{"formula": "Cu1 Ni1", "sg": "P4/mmm, no. 123", "case": "same cell size and shape as IrCu", "xc": "PBEsol", "free-carrier plasma energy in the c direction [eV]": 5.019, "direction-averaged ρλ [10⁻¹⁶ Ω m²]": 6.717, "ab-plane ρ × λ [10⁻¹⁶ Ω m²]": 6.212, "(ρλ)_c [10⁻¹⁶ Ω m²]": 8.022}
{"formula": "rhombohedral elemental antimony", "sg": "R3̄m, no. 166", "xc": "PBEsol", "free-carrier plasma energy in the c direction [eV]": 2.001, "(ρλ)_c [10⁻¹⁶ Ω m²]": 94.98}
{"formula": "Ge1 Ta1 V1", "sg": "P3m1, no. 156", "xc": "r2SCAN", "remark": "doubtful", "free-carrier plasma energy in the c direction [eV]": 3.391}